{"formula": "tetragonal WSi2(001) slab", "sg": "I4/mmm, tetragonal", "case": "3.9 Å thick film", "xc": "rev-vdW-DF2", "work function Φ [eV]": 4.66, "lab value": "WSi2 (I4/mmm): work function 4.7 eV (approximate mid-value of reported values)"}
{"formula": "Hf2CN(010) slab", "sg": "Pmmn, orthorhombic", "case": "6.8 Å thick film", "xc": "DFT (PBEsol)", "work function Φ [eV]": 2.91}
{"formula": "Ni4HfAs2", "case": "(001)-cut slab, film thickness ~8 Å, plane indexed on the ordered lattice", "xc": "DFT (PBEsol)", "work function Φ [eV]": 4.68}
{"formula": "ZrGeSb(100) slab", "sg": "P4/nmm, tetragonal", "case": "7.6 Å thick film", "xc": "DFT (PBE)", "work function Φ [eV]": 4.00}
{"formula": "rock-salt ZrN", "sg": "Fm-3m", "case": "(001) surface, 4.6 Å film", "xc": "r²SCAN+SOC", "work function Φ [eV]": 2.59, "lab value": "ZrN (Fm-3m): work function 3.9 eV"}
{"formula": "CoPtO2 delafossite(11-20) slab", "case": "7.1 Å thick film", "xc": "rev-vdW-DF2", "work function Φ [eV]": 4.83}
{"formula": "hexagonal close-packed Pt(10-10) slab", "case": "7.2 Å thick film", "xc": "DFT (PBE)", "work function Φ [eV]": 5.69, "lab value": "Pt (phase not stated): work function 5.65 eV (clean surface in vacuum)"}
{"formula": "WSiGe(010) slab", "sg": "Cmmm, orthorhombic", "case": "11.9 Å thick film", "xc": "DFT (PBE)", "work function Φ [eV]": 4.43}
{"formula": "GaAlSb2", "sg": "Cm", "case": "(010) surface, 11.2 Å film", "xc": "WC", "work function Φ [eV]": 4.29}
{"formula": "InTe(101) slab", "sg": "I4/mcm, tetragonal", "case": "10.8 Å thick film", "xc": "DFT (PBEsol)", "work function Φ [eV]": 4.23}
{"formula": "TaMoTe3Se", "case": "sheet", "xc": "PBEsol+SOC", "remark": "doubtful", "work function Φ [eV]": 5.06}
{"formula": "AlAu(001) slab", "sg": "Pnma, orthorhombic", "case": "9.4 Å thick film", "xc": "DFT (PBEsol)", "work function Φ [eV]": 4.34}
{"formula": "AgAu2", "case": "(0001)-cut slab, parent-cubic {111} orientation, with a thickness of about 14 Å", "xc": "DFT (PBEsol)", "work function Φ [eV]": 5.09}
{"formula": "Sb", "case": "(11-20)-cut slab, approx. thickness 9 Å, Bi instead of the outermost Sb", "xc": "PW91", "work function Φ [eV]": 3.91}
{"formula": "NbW3Te4Se4", "case": "sheet", "xc": "r2SCAN meta-GGA", "work function Φ [eV]": 5.18}
{"formula": "Te", "case": "(0001)-cut slab, approx. thickness 8 Å, Se instead of the outermost Te", "xc": "DFT (PBE)", "work function Φ [eV]": 4.97}